Relaxed structures from a DFT study of interstitial C in MgZnO2 (Pmc21)

They can include metastable forms and reference structures, such as a clean host or a free molecule. Learned potentials proposed many of the starting structures, and made any amorphous part.

A periodic cell (CMg16O32Zn16, charge +4), relaxed in r2SCAN with forces of up to 0.20 eV/Å left:
65
Lattice="-6.5291 5.614 5.1527 -6.5291 5.614 -5.1527 -6.5291 -5.614 5.1527" pbc="T T T"
Mg -6.431 4.749 -2.767
O -8.141 3.776 -2.439
O -4.949 3.785 -1.982
O -9.791 6.498 -1.972
Zn -8.01 3.212 -0.698
Zn -11.609 3.641 -0.064
Zn -4.651 3.615 -0.091
Mg -9.824 0.907 0.003
Mg -6.477 0.871 0.019
Mg -13.084 1.103 0.049
Mg -9.764 6.616 -0.013
Zn -11.261 9.256 0.043
Mg -3.228 1.082 0.078
O -13.052 10.327 0.314
O -8.145 1.842 0.517
O -11.396 1.882 0.612
O -4.92 1.879 0.612
O -13.012 4.731 0.618
O -11.413 7.421 0.611
O -7.128 4.704 0.746
O -9.382 4.761 0.885
C -8.231 4.51 1.39
Mg -3.343 -0.891 2.418
Zn -14.704 7.196 2.405
Zn -8.159 1.687 2.479
Mg -6.532 -0.961 2.621
Mg -9.783 -0.949 2.607
Zn -11.447 1.883 2.59
Zn -4.878 1.877 2.59
O -8.17 4.013 2.612
Mg -16.325 4.65 2.58
Mg -13.067 4.656 2.586
Zn -11.434 7.479 2.579
Zn -14.687 1.911 2.66
O -9.794 0.96 3.134
O -6.527 0.952 3.137
O -8.163 -1.815 3.235
O -4.843 -1.84 3.18
O -13.06 0.888 3.183
O -11.509 3.712 3.234
O -4.834 3.713 3.218
O -14.696 3.788 3.194
O -16.329 6.537 3.189
O -13.066 6.551 3.202
Mg -9.94 4.749 3.29
Mg -6.412 4.732 3.308
O -9.793 6.657 3.272
Mg -9.837 0.942 5.09
Mg -6.493 0.95 5.093
Mg -13.116 0.99 5.14
Zn -8.142 -1.817 5.196
Zn -11.594 3.615 5.208
Zn -14.695 3.766 5.166
O -9.812 4.697 5.485
O -8.167 1.798 5.625
Zn -8.164 3.683 5.63
O -8.155 -3.673 5.839
O -9.813 -0.892 5.763
O -11.456 1.775 5.764
O -14.702 1.892 5.762
O -16.315 4.7 5.813
O -13.07 4.675 5.828
Zn -14.699 1.948 7.739
Zn -11.425 1.862 7.732
O -13.073 1.023 8.393

A periodic cell (CMg16O32Zn16, atomic moments summing to 1.4 μB), relaxed in r2SCAN with forces of up to 0.20 eV/Å left:
65
Lattice="-6.5291 5.614 5.1527 -6.5291 5.614 -5.1527 -6.5291 -5.614 5.1527" pbc="T T T"
Mg -6.495 4.642 -2.611
Mg -9.792 4.603 -2.53
O -8.104 3.663 -2.132
O -9.792 6.55 -2.081
O -4.885 3.729 -2.017
Mg -6.482 0.897 -0.051
Zn -11.559 3.574 -0.145
Zn -8.023 3.572 -0.149
Mg -9.79 6.754 -0.114
Mg -9.792 0.932 -0.005
Zn -4.875 3.715 -0.039
Mg -13.038 6.513 -0.001
Zn -11.442 9.384 -0.025
Mg -3.263 0.997 0.213
C -9.792 4.429 0.23
O -11.473 1.753 0.567
O -8.11 1.753 0.568
O -4.942 1.869 0.62
O -13.054 4.629 0.567
O -6.531 4.629 0.566
O -11.447 7.509 0.558
O -13.066 10.29 0.59
O -9.775 5.276 1.232
Mg -9.792 -0.984 2.541
Mg -6.56 -0.973 2.542
Mg -13.014 4.605 2.54
Mg -6.57 4.605 2.539
Zn -14.667 7.374 2.542
Zn -14.62 1.874 2.581
Zn -11.421 1.851 2.557
Zn -8.162 1.852 2.558
Zn -4.964 1.875 2.583
Zn -11.369 7.447 2.557
O -4.951 -1.95 3.024
O -8.17 -1.885 3.136
O -9.792 0.885 3.134
O -14.676 3.753 3.143
O -4.908 3.754 3.145
Mg -9.79 4.715 3.106
O -13.008 6.476 3.134
O -13.045 0.878 3.189
O -6.538 0.878 3.188
O -11.437 3.692 3.236
O -8.144 3.691 3.24
O -16.321 6.496 3.176
O -9.792 6.65 3.425
Mg -6.571 -4.718 5.101
Zn -8.18 -1.9 5.113
Mg -9.792 0.894 5.101
Zn -14.67 3.774 5.125
Mg -13.075 0.901 5.152
Zn -11.462 3.649 5.24
Zn -8.122 3.647 5.242
O -9.792 -0.958 5.742
O -11.421 1.761 5.72
O -8.163 1.759 5.72
O -14.664 1.9 5.708
O -16.321 4.67 5.729
O -13.046 4.678 5.743
O -9.792 4.655 5.711
O -8.113 -3.747 5.771
Mg -9.792 -0.983 7.71
Zn -14.744 1.832 7.708
Zn -11.445 1.763 7.694
O -13.103 0.863 8.285

A periodic cell (CMg16O32Zn16, charge -2), relaxed in r2SCAN with forces of up to 0.57 eV/Å left:
65
Lattice="-6.5291 5.614 5.1527 -6.5291 5.614 -5.1527 -6.5291 -5.614 5.1527" pbc="T T T"
Mg -6.466 4.707 -2.594
O -4.908 3.638 -2.076
O -8.143 3.856 -2.042
O -9.782 6.562 -2.02
Mg -6.487 0.965 -0.051
Mg -3.252 0.951 -0.086
Zn -11.446 3.842 -0.057
Zn -8.114 3.843 -0.055
Zn -4.76 3.814 -0.08
Mg -9.777 6.582 -0.053
Zn -11.518 9.295 -0.014
Mg -9.783 0.955 0.306
O -11.507 1.968 0.374
O -8.062 1.97 0.389
O -4.854 1.881 0.501
O -13.123 4.737 0.517
O -6.436 4.74 0.511
O -11.441 7.412 0.544
O -9.781 4.723 0.564
O -13.068 10.329 0.594
Mg -9.782 -1.105 2.398
Mg -3.252 -0.906 2.504
Zn -14.696 1.886 2.488
Zn -11.449 1.925 2.461
Zn -8.115 1.918 2.479
Zn -4.865 1.894 2.483
Mg -9.779 4.577 2.537
Mg -13.104 4.688 2.483
Mg -6.458 4.687 2.476
Zn -11.433 7.39 2.525
Mg -6.566 -0.904 2.555
C -9.784 0.989 2.69
Zn -14.682 7.551 2.709
Mg -16.31 4.631 2.902
O -8.128 -1.966 3.085
O -4.891 -1.755 3.111
O -13.095 0.965 3.133
O -6.458 0.965 3.136
O -11.494 3.855 3.121
O -8.064 3.853 3.118
O -13.07 6.514 3.145
O -9.781 6.476 3.108
O -14.618 3.713 3.174
O -4.944 3.717 3.176
O -16.31 6.57 3.246
O -9.82 0.145 3.879
Mg -6.551 -4.657 5.097
Zn -8.271 -1.806 5.082
Mg -12.959 0.995 5.086
Mg -6.591 0.991 5.089
Zn -14.576 3.687 5.138
Zn -11.404 3.734 5.092
Zn -8.157 3.734 5.088
O -16.312 4.531 5.515
Mg -9.782 0.873 5.597
O -8.177 -3.738 5.658
O -14.642 1.803 5.697
O -13.024 4.72 5.744
O -9.779 4.713 5.695
O -8.14 1.915 5.84
O -11.418 1.922 5.852
O -9.778 -1.057 6.106
Zn -14.662 1.782 7.679
Zn -11.416 1.937 7.873
O -13.029 0.897 8.294

A periodic cell (CMg16O32Zn16, charge -1, atomic moments summing to 0.6 μB), relaxed in r2SCAN with forces of up to 0.26 eV/Å left:
65
Lattice="-6.5291 5.614 5.1527 -6.5291 5.614 -5.1527 -6.5291 -5.614 5.1527" pbc="T T T"
Mg -6.484 4.635 -2.617
Mg -9.792 4.581 -2.448
O -8.077 3.641 -2.183
O -9.792 6.56 -2.092
O -4.872 3.712 -2.037
Mg -6.476 0.907 -0.063
Zn -11.513 3.673 -0.122
Zn -8.067 3.663 -0.13
Zn -4.871 3.697 -0.056
Mg -9.793 6.694 -0.099
Mg -9.791 0.973 -0.018
Mg -13.037 6.503 -0.003
Zn -11.44 9.393 -0.031
Mg -3.262 0.974 0.273
C -9.787 4.457 0.259
O -11.487 1.763 0.545
O -8.093 1.758 0.548
O -11.45 7.522 0.541
O -4.941 1.863 0.636
O -13.115 4.633 0.575
O -6.471 4.633 0.572
O -13.06 10.303 0.582
O -9.766 5.354 1.315
Mg -9.792 -0.984 2.523
Mg -6.569 -0.982 2.536
Zn -11.417 1.863 2.521
Zn -8.166 1.862 2.524
Mg -13.004 4.593 2.534
Mg -6.584 4.594 2.532
Zn -14.659 7.364 2.539
Zn -11.342 7.41 2.542
Zn -14.614 1.87 2.599
Zn -4.97 1.87 2.599
O -4.977 -1.973 2.979
O -8.182 -1.904 3.115
O -9.792 0.883 3.121
O -14.677 3.757 3.141
O -4.91 3.756 3.141
Mg -9.79 4.722 3.097
O -12.996 6.464 3.124
O -13.033 0.874 3.183
O -6.549 0.871 3.184
O -16.322 6.487 3.163
O -11.438 3.681 3.263
O -8.144 3.677 3.268
O -9.793 6.665 3.496
Mg -6.575 -4.706 5.089
Zn -8.184 -1.919 5.096
Mg -13.078 0.89 5.149
Mg -9.793 0.887 5.088
Zn -14.672 3.783 5.122
Zn -11.459 3.646 5.268
Zn -8.126 3.646 5.273
O -9.792 -0.967 5.727
O -11.42 1.748 5.712
O -8.165 1.746 5.712
O -14.663 1.914 5.688
O -16.322 4.695 5.713
O -13.05 4.689 5.736
O -8.112 -3.753 5.789
O -9.793 4.64 5.758
Mg -9.793 -0.988 7.694
Zn -14.773 1.794 7.689
Zn -11.456 1.753 7.693
O -13.118 0.851 8.275

A periodic cell (CMg16O32Zn16, charge +1, atomic moments summing to 0.8 μB), relaxed in r2SCAN with forces of up to 0.49 eV/Å left:
65
Lattice="-6.5291 5.614 5.1527 -6.5291 5.614 -5.1527 -6.5291 -5.614 5.1527" pbc="T T T"
Mg -6.503 4.649 -2.603
O -8.144 3.692 -2.125
O -4.899 3.742 -1.994
O -9.79 6.465 -2.011
Zn -11.616 3.544 -0.177
Zn -7.965 3.541 -0.177
Mg -9.792 6.904 -0.112
Mg -9.792 0.897 -0.002
Mg -6.483 0.897 -0.037
Zn -4.878 3.732 -0.019
Mg -13.046 6.52 -0.003
Zn -11.456 9.398 -0.023
Mg -3.262 1.053 0.136
C -9.791 4.285 0.367
O -11.457 1.762 0.562
O -8.125 1.761 0.563
O -4.935 1.871 0.625
O -13.036 4.638 0.567
O -6.547 4.638 0.566
O -11.463 7.513 0.58
O -13.075 10.293 0.598
O -9.787 5.213 1.169
Mg -3.262 -1.015 2.449
Mg -6.551 -0.965 2.549
Mg -13.034 4.607 2.543
Mg -6.549 4.608 2.542
Zn -14.685 7.381 2.546
Mg -9.792 -0.99 2.558
Zn -14.634 1.844 2.587
Zn -11.421 1.845 2.56
Zn -8.162 1.846 2.561
Zn -4.947 1.843 2.588
Zn -11.413 7.474 2.578
O -4.91 -1.922 3.028
O -9.791 0.888 3.134
O -13.032 6.481 3.147
O -8.156 -1.871 3.159
O -13.043 0.883 3.189
O -6.538 0.883 3.189
O -14.684 3.724 3.151
O -11.438 3.701 3.2
O -8.144 3.702 3.201
O -4.899 3.723 3.151
O -16.321 6.487 3.184
Mg -9.791 4.719 3.26
O -9.792 6.662 3.349
Mg -6.571 -4.716 5.115
Zn -8.177 -1.88 5.135
Mg -9.792 0.898 5.102
Zn -14.658 3.785 5.13
Mg -13.067 0.907 5.15
Zn -11.5 3.627 5.198
Zn -8.082 3.627 5.199
O -9.791 4.68 5.564
O -11.417 1.77 5.727
O -8.167 1.769 5.726
O -14.65 1.9 5.732
O -16.322 4.644 5.741
O -8.119 -3.741 5.777
O -9.793 -0.951 5.75
O -13.037 4.678 5.751
Mg -9.792 -0.992 7.716
Zn -11.427 1.768 7.699
Zn -14.701 1.861 7.73
O -13.081 0.868 8.299

A periodic cell (CMg16O32Zn16, charge +3, atomic moments summing to 0.6 μB), relaxed in r2SCAN with forces of up to 0.50 eV/Å left:
65
Lattice="-6.5291 5.614 5.1527 -6.5291 5.614 -5.1527 -6.5291 -5.614 5.1527" pbc="T T T"
Mg -6.408 4.736 -2.792
O -8.094 3.727 -2.407
O -4.862 3.774 -2.132
O -9.782 6.477 -1.966
Zn -7.396 3.318 -0.616
Zn -4.821 3.608 -0.156
Mg -9.771 0.982 -0.05
Mg -6.454 0.856 0.012
Mg -13.055 1.093 0.031
Zn -11.562 3.653 -0.045
Mg -9.775 6.622 -0.012
Zn -11.249 9.287 0.038
Mg -3.199 1.062 0.102
O -13.061 10.321 0.292
O -8.099 1.884 0.475
O -4.878 1.827 0.627
O -11.377 1.88 0.609
O -13.026 4.704 0.592
O -11.424 7.433 0.584
O -7.299 4.867 0.856
O -9.56 4.823 1.022
C -8.391 4.583 1.483
Zn -8.147 1.705 2.423
Mg -3.285 -0.942 2.483
Zn -14.703 7.265 2.496
Mg -6.513 -0.953 2.629
Mg -9.733 -0.919 2.563
Zn -11.426 1.868 2.589
Zn -4.882 1.863 2.59
Mg -13.099 4.631 2.559
Zn -11.424 7.466 2.56
Zn -14.683 1.888 2.651
O -8.269 3.99 2.663
O -9.767 0.97 3.142
O -16.348 6.501 3.146
O -4.839 -1.851 3.184
O -8.142 -1.817 3.214
O -13.052 0.878 3.17
O -6.535 0.952 3.153
O -4.867 3.707 3.21
O -14.73 3.771 3.167
O -13.04 6.504 3.186
O -11.56 3.688 3.26
Mg -6.463 4.718 3.269
Mg -10.013 4.755 3.318
O -9.787 6.657 3.299
Mg -9.841 0.904 5.102
Mg -6.516 0.944 5.109
Mg -13.141 0.993 5.132
Zn -14.705 3.795 5.142
Zn -8.183 -1.836 5.174
Zn -11.591 3.609 5.242
O -9.817 4.674 5.517
O -9.876 -0.961 5.707
O -8.185 1.769 5.67
O -14.722 1.93 5.749
Zn -8.161 3.655 5.66
O -8.121 -3.688 5.834
O -11.469 1.757 5.756
O -13.075 4.668 5.836
O -16.3 4.762 5.767
Mg -9.832 -0.985 7.682
Zn -14.704 1.944 7.733
Zn -11.427 1.856 7.726
O -13.076 1.02 8.384

A periodic cell (CMg40O80Zn40, charge +2), relaxed in r2SCAN with forces of up to 0.16 eV/Å left:
161
Lattice="13.0582 0 0 6.5291 5.614 -10.3053 6.5291 11.228 5.1527" pbc="T T T"
Mg 16.253 4.678 -7.773
Mg 9.807 4.646 -7.722
Mg 6.589 4.675 -7.687
Mg 13.005 4.662 -7.661
Zn 8.204 7.482 -7.739
Zn 11.424 7.497 -7.733
Zn 14.642 7.511 -7.68
Zn 18.018 7.502 -7.677
Mg 9.793 10.253 -7.737
Mg 13.081 10.255 -7.731
Mg 16.342 10.267 -7.734
Mg 19.604 10.259 -7.723
O 16.324 6.537 -7.212
O 6.575 6.531 -7.123
O 9.816 6.515 -7.124
O 13.041 6.535 -7.094
O 11.438 9.382 -7.141
O 14.71 9.387 -7.123
O 17.967 9.377 -7.133
O 21.236 9.357 -7.143
O 16.32 12.143 -7.137
O 19.595 12.13 -7.121
O 13.056 12.161 -7.131
O 22.865 12.165 -7.143
Zn 4.885 3.735 -5.241
Zn 14.69 3.739 -5.172
Zn 8.182 3.759 -5.152
Mg 6.563 6.575 -5.161
Mg 9.832 6.553 -5.155
Mg 16.327 6.568 -5.218
Zn 8.195 9.337 -5.158
Zn 11.451 9.347 -5.154
Zn 17.965 9.362 -5.152
Mg 19.573 12.147 -5.152
Mg 9.794 12.157 -5.167
Mg 13.074 12.172 -5.157
Mg 16.326 12.178 -5.17
Zn 14.693 14.948 -5.156
Zn 11.433 3.72 -5.112
Mg 13.065 6.569 -5.131
Zn 14.707 9.363 -5.148
Zn 17.911 14.957 -5.126
Zn 21.011 14.857 -5.003
O 22.817 15.947 -4.754
O 6.509 4.68 -4.63
O 13.07 4.687 -4.555
O 16.333 4.692 -4.623
O 8.2 7.456 -4.583
O 14.713 7.476 -4.582
O 17.96 7.459 -4.637
O 9.824 10.303 -4.563
O 19.615 10.284 -4.577
O 11.424 13.061 -4.571
O 14.697 13.076 -4.554
Zn 24.498 14.952 -4.641
O 9.809 4.682 -4.531
O 11.445 7.478 -4.547
O 13.079 10.312 -4.541
O 16.333 10.316 -4.548
O 21.223 13.013 -4.525
O 17.953 13.073 -4.548
O 13.063 15.93 -4.54
O 16.291 15.921 -4.543
O 19.513 15.946 -4.475
Zn 17.983 7.413 -2.663
Zn 4.898 1.863 -2.586
Zn 14.694 1.87 -2.581
Mg 6.525 4.636 -2.649
Mg 16.337 4.636 -2.635
Mg 9.816 4.662 -2.558
Mg 13.086 4.668 -2.577
Zn 8.214 7.458 -2.605
Zn 11.459 7.481 -2.563
Zn 14.725 7.471 -2.603
Mg 9.838 10.247 -2.599
Mg 13.098 10.259 -2.579
Mg 16.367 10.251 -2.597
Mg 19.656 10.259 -2.623
Zn 14.719 13.068 -2.569
Zn 17.949 13.061 -2.563
Zn 8.134 1.917 -2.53
Zn 11.431 1.89 -2.52
Zn 11.438 13.007 -2.525
Zn 21.223 13.052 -2.535
O 11.403 14.981 -2.171
O 6.566 6.504 -2.055
O 18.018 9.317 -2.094
O 4.906 3.745 -2.013
O 14.712 3.747 -2.005
O 8.155 3.799 -1.988
O 11.46 3.775 -1.979
O 9.835 6.53 -1.963
O 13.107 6.544 -1.967
O 16.347 6.51 -2.031
O 8.213 9.341 -2.028
O 11.471 9.367 -1.975
O 9.801 12.109 -1.954
O 13.087 12.124 -1.95
O 19.582 12.114 -1.983
O 14.715 14.946 -1.986
O 21.198 14.965 -2.035
O 14.746 9.366 -1.939
O 16.329 12.083 -1.892
O 17.933 14.929 -1.949
O 9.776 1.12 -1.764
Zn 18.245 9.195 -0.204
Mg 6.638 6.472 -0.097
Mg 16.354 6.534 -0.073
Zn 8.287 9.309 -0.057
Mg 3.275 0.949 -0.012
Mg 6.51 0.962 0.025
Mg 13.088 0.963 -0.004
Zn 4.904 3.744 -0.015
Zn 8.17 3.748 -0.004
Zn 14.72 3.736 -0.009
Zn 11.478 3.768 0.008
Mg 9.855 6.543 0.003
Mg 13.103 6.549 0.006
Zn 11.426 9.343 0.006
Zn 14.501 9.28 -0.02
Mg 9.792 12.164 0.022
Mg 13.058 12.194 0.024
Mg 19.605 12.177 -0.023
Mg 16.291 12.285 0.046
Mg 9.815 1.143 0.195
O 5.001 7.33 0.481
O 19.756 10.296 0.515
O 1.656 1.857 0.578
O 4.885 1.87 0.589
O 8.106 1.889 0.649
O 11.514 1.899 0.645
O 3.282 4.699 0.603
O 6.543 4.666 0.613
O 9.817 4.672 0.601
O 13.108 4.698 0.614
O 8.207 7.439 0.558
O 11.479 7.468 0.595
O 14.755 7.482 0.599
O 9.837 10.302 0.631
O 13.044 10.326 0.643
O 17.965 13.04 0.638
O 11.421 13.106 0.558
O 14.665 13.118 0.633
O 21.222 13.094 0.576
C 17.112 9.877 1.236
O 16 10.529 1.215
Zn 4.906 7.218 2.399
Zn 8.18 7.468 2.535
O 17.607 9.63 2.454
Mg 6.582 10.311 2.456
Zn 11.438 7.469 2.585
Zn 14.672 7.484 2.59
Mg 9.761 10.249 2.596
Mg 12.985 10.262 2.612
O 8.097 9.342 3.162
O 11.374 9.341 3.197
O 9.793 12.13 3.162
O 13.06 12.133 3.2
O 19.58 12.111 3.175
O 14.526 9.299 3.323
Mg 16.037 10.457 3.395

A periodic cell (CMg40O80Zn40, charge +4), relaxed in r2SCAN with forces of up to 0.16 eV/Å left:
161
Lattice="13.0582 0 0 6.5291 5.614 -10.3053 6.5291 11.228 5.1527" pbc="T T T"
Mg 6.613 4.66 -7.81
Mg 16.238 4.662 -7.805
Mg 9.828 4.659 -7.691
Mg 13.022 4.662 -7.688
Zn 8.234 7.497 -7.741
Zn 11.429 7.492 -7.736
Zn 14.628 7.5 -7.731
Zn 17.964 7.506 -7.699
Mg 9.791 10.235 -7.731
Mg 13.072 10.222 -7.715
Mg 16.325 10.253 -7.737
Mg 19.597 10.255 -7.741
O 6.564 6.512 -7.258
O 16.301 6.515 -7.257
O 17.961 9.375 -7.161
O 9.816 6.526 -7.111
O 13.041 6.529 -7.107
O 11.426 9.373 -7.126
O 14.705 9.36 -7.132
O 21.222 9.362 -7.148
O 13.081 12.14 -7.116
O 16.331 12.126 -7.141
O 19.588 12.128 -7.149
O 22.841 12.148 -7.12
Zn 4.899 3.744 -5.278
Mg 6.56 6.548 -5.285
Mg 16.3 6.545 -5.281
Zn 8.172 3.747 -5.172
Zn 14.68 3.734 -5.169
Zn 8.17 9.331 -5.181
Zn 14.702 9.332 -5.162
Zn 17.964 9.371 -5.201
Mg 16.351 12.145 -5.177
Mg 19.57 12.158 -5.188
Zn 11.427 3.796 -5.118
Mg 9.806 6.576 -5.149
Mg 13.055 6.575 -5.145
Zn 11.43 9.329 -5.149
Mg 9.768 12.13 -5.138
Mg 13.092 12.125 -5.136
Zn 14.869 14.854 -5.067
Zn 21.042 14.862 -5.066
Zn 17.956 14.951 -5.132
O 13.07 15.914 -4.807
O 22.831 15.922 -4.802
O 6.508 4.687 -4.651
O 16.344 4.68 -4.653
O 17.96 7.437 -4.744
O 9.773 4.705 -4.551
O 13.082 4.701 -4.552
O 8.144 7.455 -4.591
O 14.717 7.453 -4.587
O 16.33 10.289 -4.573
O 19.603 10.297 -4.6
O 11.431 13.011 -4.584
Zn 24.473 14.899 -4.609
O 11.43 7.467 -4.536
O 9.789 10.275 -4.546
O 13.07 10.271 -4.544
O 14.716 13.017 -4.524
O 21.203 13.024 -4.524
O 17.959 13.066 -4.542
O 16.354 15.937 -4.514
O 19.553 15.94 -4.511
Zn 17.954 7.352 -2.825
Mg 16.336 4.649 -2.661
Mg 6.515 4.656 -2.661
Mg 19.633 10.306 -2.672
Zn 4.9 1.886 -2.605
Zn 14.713 1.903 -2.552
Mg 9.783 4.69 -2.577
Mg 13.075 4.688 -2.578
Zn 8.146 7.453 -2.631
Zn 11.432 7.482 -2.564
Zn 14.713 7.451 -2.624
Mg 9.803 10.249 -2.595
Mg 13.062 10.248 -2.592
Mg 16.307 10.286 -2.637
Zn 17.958 13.075 -2.561
Zn 8.136 1.919 -2.546
Zn 11.421 1.957 -2.493
Zn 11.43 12.979 -2.524
Zn 14.725 13.042 -2.528
Zn 21.197 13.052 -2.527
O 11.426 14.979 -2.282
O 17.98 9.35 -2.208
O 4.899 3.764 -2.028
O 8.137 3.803 -2.006
O 11.429 3.833 -1.971
O 14.715 3.787 -2.011
O 6.494 6.546 -1.998
O 16.365 6.537 -2.014
O 9.774 6.568 -1.962
O 13.086 6.564 -1.961
O 8.134 9.361 -1.964
O 11.43 9.373 -1.957
O 14.725 9.358 -1.962
O 9.781 12.108 -1.958
O 13.078 12.109 -1.957
O 14.71 14.945 -2.031
O 17.954 14.935 -1.952
O 21.199 14.951 -2.027
O 9.781 1.038 -1.859
O 16.348 12.087 -1.889
O 19.573 12.092 -1.898
Zn 18.133 8.789 -0.513
Mg 16.302 6.48 -0.054
Zn 8.494 9.161 -0.101
Zn 14.404 9.184 -0.087
Mg 3.292 0.956 -0.011
Mg 6.506 0.959 -0.005
Zn 4.898 3.714 -0.035
Zn 8.149 3.741 -0.02
Zn 11.436 3.798 0.01
Zn 14.727 3.752 -0.022
Mg 6.593 6.43 -0.04
Mg 9.826 6.518 0.001
Mg 13.051 6.526 0.004
Zn 11.44 9.352 0.012
Mg 9.787 12.192 0.015
Mg 13.068 12.195 0.015
Mg 16.352 12.292 0.047
Mg 19.542 12.28 0.039
Mg 9.784 1.109 0.119
Mg 13.077 1.109 0.103
O 11.427 13.116 0.527
O 1.697 1.887 0.589
O 4.896 1.862 0.589
O 8.103 1.883 0.601
O 11.434 1.929 0.626
O 6.52 4.644 0.631
O 3.291 4.679 0.615
O 9.775 4.68 0.602
O 13.094 4.684 0.598
O 8.152 7.434 0.584
O 14.723 7.445 0.584
O 17.985 7.359 0.599
O 11.434 7.478 0.584
O 9.798 10.315 0.633
O 13.071 10.32 0.636
O 14.696 13.086 0.609
O 21.204 13.067 0.603
O 17.953 13.146 0.673
O 19.005 10.352 0.853
O 16.747 10.427 0.997
C 17.897 10.164 1.487
Zn 4.905 7.207 2.549
Zn 8.194 7.453 2.577
Zn 11.43 7.469 2.579
Zn 14.665 7.463 2.574
Mg 9.816 10.271 2.608
Mg 13.027 10.274 2.608
O 17.951 9.634 2.7
O 8.235 9.304 3.223
O 11.422 9.344 3.185
O 14.602 9.307 3.232
O 9.804 12.144 3.162
O 13.052 12.146 3.168
Mg 16.159 10.366 3.327
O 19.59 12.235 3.267
Mg 6.664 10.336 3.37

A periodic cell (CMg40O80Zn40, atomic moments summing to 1.4 μB), relaxed in r2SCAN with forces of up to 0.11 eV/Å left:
161
Lattice="13.0582 0 0 6.5291 5.614 -10.3053 6.5291 11.228 5.1527" pbc="T T T"
Mg 16.322 4.632 -7.767
Mg 6.534 4.666 -7.714
Mg 9.793 4.654 -7.743
Mg 13.053 4.666 -7.716
Zn 8.168 7.479 -7.748
Zn 11.422 7.479 -7.747
Zn 14.655 7.504 -7.668
Zn 17.99 7.504 -7.665
Mg 9.793 10.267 -7.746
Mg 13.058 10.265 -7.722
Mg 16.323 10.273 -7.712
Mg 19.587 10.264 -7.722
O 16.323 6.51 -7.185
O 11.42 9.357 -7.153
O 21.225 9.357 -7.153
O 6.553 6.527 -7.11
O 9.794 6.524 -7.139
O 13.036 6.527 -7.11
O 14.693 9.381 -7.105
O 17.952 9.382 -7.103
O 13.05 12.142 -7.141
O 16.318 12.146 -7.112
O 19.588 12.142 -7.141
O 22.848 12.138 -7.133
Zn 4.893 3.722 -5.163
Zn 14.686 3.722 -5.162
Zn 8.142 3.792 -5.153
Zn 11.444 3.792 -5.154
Mg 16.323 6.539 -5.2
Mg 6.536 6.573 -5.151
Mg 9.794 6.578 -5.168
Mg 13.052 6.574 -5.151
Zn 8.165 9.352 -5.165
Zn 11.419 9.352 -5.165
Mg 13.058 12.174 -5.178
Mg 19.587 12.175 -5.178
Mg 22.852 12.17 -5.161
Zn 14.689 14.976 -5.171
Zn 17.947 14.974 -5.171
Zn 14.709 9.366 -5.109
Zn 17.934 9.368 -5.107
Mg 16.322 12.176 -5.131
Zn 21.153 14.93 -5.08
Zn 24.548 14.929 -5.076
O 6.503 4.705 -4.558
O 9.793 4.712 -4.553
O 13.081 4.707 -4.557
O 16.32 4.675 -4.571
O 8.165 7.474 -4.567
O 11.422 7.475 -4.567
O 14.703 7.452 -4.613
O 17.943 7.453 -4.613
O 9.793 10.303 -4.554
O 13.045 10.31 -4.577
O 19.6 10.311 -4.578
O 14.677 13.094 -4.586
O 17.967 13.093 -4.584
O 16.32 15.92 -4.562
O 22.85 15.913 -4.622
O 16.321 10.322 -4.482
O 11.427 13.054 -4.542
O 21.219 13.055 -4.543
O 13.079 15.934 -4.526
O 19.562 15.932 -4.529
Zn 4.909 1.847 -2.577
Zn 14.681 1.846 -2.577
Zn 8.199 1.863 -2.551
Zn 11.391 1.863 -2.552
Mg 6.526 4.633 -2.588
Mg 13.062 4.634 -2.588
Mg 16.323 4.627 -2.591
Mg 9.794 4.658 -2.578
Zn 14.691 7.417 -2.628
Zn 17.957 7.418 -2.629
Zn 8.161 7.476 -2.58
Zn 11.423 7.476 -2.58
Mg 9.795 10.262 -2.583
Mg 13.032 10.27 -2.616
Mg 19.616 10.272 -2.617
Zn 11.43 13.066 -2.553
Zn 14.669 13.109 -2.606
Zn 17.98 13.107 -2.603
Zn 21.219 13.068 -2.554
Mg 16.323 10.259 -2.475
O 14.631 9.301 -2.104
O 18.017 9.303 -2.106
O 4.898 3.731 -1.995
O 14.69 3.73 -1.996
O 8.16 3.762 -1.986
O 11.428 3.762 -1.987
O 6.537 6.503 -1.986
O 9.793 6.527 -1.974
O 13.049 6.504 -1.987
O 16.324 6.5 -1.988
O 8.169 9.358 -1.993
O 11.42 9.358 -1.992
O 9.794 12.128 -1.959
O 13.07 12.129 -1.968
O 19.579 12.129 -1.967
O 16.324 12.195 -2.007
O 11.424 14.967 -2.012
O 14.691 14.984 -1.99
O 17.954 14.984 -1.991
O 21.22 14.968 -2.012
O 9.795 1.065 -1.721
Zn 14.551 9.214 -0.126
Zn 18.1 9.214 -0.129
Mg 16.325 12.407 -0.061
Mg 3.266 0.949 -0.016
Mg 6.532 0.955 -0.002
Mg 13.058 0.957 -0.001
Zn 4.899 3.736 -0.001
Zn 8.169 3.736 0
Zn 11.427 3.737 -0.002
Zn 14.695 3.738 -0.002
Mg 6.565 6.51 -0.013
Mg 13.025 6.511 -0.013
Mg 9.794 6.552 -0.005
Mg 16.325 6.557 -0.011
Zn 8.182 9.341 -0.004
Zn 11.409 9.338 -0.002
Mg 9.796 12.167 0.012
Mg 13.078 12.166 0.009
Mg 19.571 12.167 0.009
Mg 9.796 1.037 0.208
C 16.324 10.064 0.254
O 4.893 1.849 0.572
O 1.64 1.851 0.571
O 3.268 4.684 0.59
O 6.535 4.663 0.612
O 9.797 4.687 0.618
O 13.058 4.664 0.611
O 14.649 7.389 0.577
O 17.999 7.39 0.578
O 8.168 7.458 0.583
O 11.42 7.456 0.584
O 9.796 10.297 0.605
O 13.052 10.277 0.589
O 19.596 10.278 0.588
O 11.434 13.07 0.58
O 21.215 13.07 0.581
O 14.663 13.154 0.604
O 17.988 13.156 0.603
O 8.115 1.884 0.661
O 11.475 1.885 0.663
O 16.337 10.913 1.251
Zn 4.886 7.488 2.562
Zn 8.156 7.475 2.577
Zn 11.422 7.473 2.577
Zn 14.692 7.487 2.562
Mg 6.506 10.254 2.564
Mg 9.793 10.258 2.573
Mg 13.08 10.254 2.565
O 8.152 9.365 3.149
O 11.433 9.364 3.149
Mg 16.324 10.354 3.112
O 14.67 9.338 3.236
O 17.976 9.336 3.24
O 9.795 12.132 3.165
O 13.076 12.129 3.173
O 19.571 12.129 3.173
